{"compound": "CaMnF5", "space_group": "C2/c", "system": "Mg substituting for Mn, 1 in 4", "method": "vdW-DF2", "remark": "not the ground state", "total magnetic moment per cell [Bohr magnetons]": 11, "max. atomic spin moment m_s [Bohr magnetons]": 3.343}
{"compound": "Zr4VCN4", "space_group": "I4mm", "system": "(110) surface, 4.5 Å film", "method": "r²SCAN+rVV10", "remark": "doubtful: it includes the strain energy of another functional's geometry", "surface energy γ [J/m²]": 1.82}